DFT results

zinc-blende indium monoarsenide, Ir dopant on an In site
functional: hybrid DFT (HSE06)
remark: a charge may not be stable; this method missed its lab check
highest stable charge: 2 e

vanadium–cadmium neutral-atom pair in isolation, lowest electronic state found, unrestricted calculation
functional: scalar-relativistic r2SCAN
expectation value of S² (0.25 Å apart): 1.21
expectation value of S² (0.3 Å apart): 0.75
expectation value of S² (0.35 Å apart): 3.75
expectation value of S² (0.4 Å apart): 3.75
expectation value of S² (0.45 Å apart): 3.76
expectation value of S² (0.5 Å apart): 3.76

diamond cubic elemental silicon (space group Fd3̄m, cubic), complex of substitutional As and substitutional Zn, charge 0, spin 1/2, about Cs symmetry, nucleus: Si with 1 Zn at 2.34 Å and 3 Si at 2.34 Å, 3.96 Å from the atom with the most spin
functional: DD-PBE0 on HSE06 geometries
remark: rough, as it's sensitive to the k-mesh; the isotropic part lacks core polarization
isotropic ²⁹Si hyperfine coupling a: 8.35 MHz
axial ²⁹Si hyperfine coupling b (A∥ = a + 2b): -1.21 MHz

a regular Si-O bond near the interface of SiO2 on the polar faces of GaN, 1.3 Å into the amorphous SiO2 from interface 1, the Ga face, (0001), of GaN against SiO2, total charge 0, reaction: among the atoms of Si-O + H2, a step that breaks Ga-O and H-H and forms Ga-H and O-H
functional: r2SCAN + harmonic transition-state theory
remark: one path at one site in one model; a more direct path may be much lower; only H's modes are counted; no tunnelling; not checked against measurements
kinetic isotope effect on the forward rate, hydrogen over deuterium (at 125 °C): 1.6
kinetic isotope effect on the forward rate, hydrogen over deuterium (at 400 °C): 1.8
kinetic isotope effect on the reverse rate, hydrogen over deuterium (at 125 °C): 3.3
kinetic isotope effect on the reverse rate, hydrogen over deuterium (at 400 °C): 2.3

reaction Ru(EtCp)2* → Ru(EtCp)* + (EtCp)* on Ru(0001) precovered with 5.0 O per nm², periodic surface cell of 1.59 square nanometres
functional: harmonic transition-state theory on r2SCAN+rVV10//rev-vdW-DF2
remark: the same calculation in rev-vdW-DF2 missed its lab check on clean surfaces' barriers; a lower path, on which other bonds change too, may exist; the path may rise further; only an estimate, as no saddle converged; may be too fast, as any rise to the separated fragments isn't counted
log10 of the forward rate constant in s⁻¹ (200 °C): -5.3
log10 of the forward rate constant in s⁻¹ (300 °C): -2.1
log10 of the forward rate constant in s⁻¹ (400 °C): 0.2

PH₃ adsorption on the pristine TiN(111) slab with Ti termination, intact molecule, surface coverage 1.08 nm^-2
functional: r2SCAN+rVV10
remark: this method missed its lab check; the slab's magnetism is unchecked; the slab's magnetism is probably much exaggerated; at best metastable, as a reacted form is lower in r2SCAN+rVV10
adsorption energy (negative if bound): -1.45 eV

rutile iridium(IV) oxide
functional: r2SCAN+rVV10//rev-vdW-DF2
remark: not checked against measurements
harmonic free energy of formation at 200 °C (from solid Ir and O2 gas at 1 bar): -0.659 eV/atom
harmonic free energy of formation at 300 °C (from solid Ir and O2 gas at 1 bar): -0.593 eV/atom
harmonic free energy of formation at 400 °C (from solid Ir and O2 gas at 1 bar): -0.528 eV/atom

adlayer of WCp on Si-terminated tetragonal WSi2(112), periodic surface cell of 1.66 square nanometres
functional: RPBE//rev-vdW-DF2
remark: not checked against measurements
mean formation energy per adsorbate (0.6 per nm², against W(s), CH4(g) and H2(g)): 5.07 eV
mean formation energy per adsorbate (1.2 per nm², against W(s), CH4(g) and H2(g)): 5.14 eV
mean formation energy per adsorbate (1.8 per nm², against W(s), CH4(g) and H2(g)): 5.14 eV
mean formation energy per adsorbate (2.4 per nm², against W(s), CH4(g) and H2(g)): 5.18 eV
mean formation energy per adsorbate (3.0 per nm², against W(s), CH4(g) and H2(g)): 5.70 eV
mean formation energy per adsorbate (3.6 per nm², against W(s), CH4(g) and H2(g)): 6.05 eV